Calculated properties

When magnesium pyrovanadate (Mg2V2O7) (space group C2/m) is calculated with SevenNet-0 (machine-learned potential) (remark: without LO-TO splitting), the highest-frequency Γ mode without LO–TO splitting is 910 1/cm.